First-principles data

| compound | space group | functional | result |
|---|---|---|---|
| rhombohedral ordered PbS0.5Se0.5 | R3m, #160 | rVV10 | E_f -0.57 eV atom⁻¹ |
| SbGa3N4 | Cm | DFT-PBEsol | atomic volume 15.3 Å³/atom |